Computed values

| Formula | Space group | Theory | Remark | Result |
|---|---|---|---|---|
| AcTiO3 | Pm-3m | r2SCAN+rVV10 | the magnetic order is undecided | max. atomic moment 0.30 Bohr magnetons; saturation magnetisation μ_0M_s 0.00 T; magnitude of the spin polarisation of the Fermi-level density of states 0.00 %; energy change from FM to the most stable non-FM ordering -2 meV per magnetic atom |
| tetragonal BiIn2P | #122 | DFT (r2SCAN) | - | theoretical density 6.20 g/cm³; ΔE vs. competing phases 41 meV atom⁻¹; E_coh per atom 2.81 eV per atom; N(EF) 0.00 per eV per atom |
| La2CuSnO6 | P21/m | DFT (r2SCAN) | - | cell volume per atom 13 Å³ per atom |
| LuInO3 | Ibca | DFT (r2SCAN) | - | B0 165 GPa |
| Ag16Zn8GeSi7Se32 | I-4 | r2SCANh | - | enthalpy of formation -0.5 eV per atom |
| orthorhombic Au2BaSe4Si | #23 | r2SCAN+rVV10 | - | B0 35 GPa |
| orthorhombic CdMg2Se5Zn2 | #44 | r2SCANh | - | magnetic moment per atom 0.0 μB per atom |
| (10-2)-oriented monoclinic LiNb5O8 surface | #14 | DFT (r2SCAN) | - | work function 3.6 eV |
| tetragonal Fe4Nb4Si7 | #139 | DFT (r2SCAN) | - | enthalpy of formation -0.5 eV per atom |
| orthorhombic O5SiZn2 | #44 | DFT (r2SCAN) | - | modulus of rigidity 32 GPa; Young's modulus (Y) 87 GPa |
| (20-21)-oriented hexagonal CoGaU surface | #189 | DFT (r2SCAN) | - | work function 3.6 eV |
| orthorhombic Ni4Si4U3 | #71 | DFT (r2SCAN) | - | cell volume per atom 17 Å³ per atom |